r2SCAN gives Y2O2S (P63/mmc) a high-frequency dielectric constant of 4.73, a lowest zone-centre optical mode frequency of 73 cm⁻¹ and a highest Γ-point phonon frequency including LO–TO splitting of 565 cm⁻¹.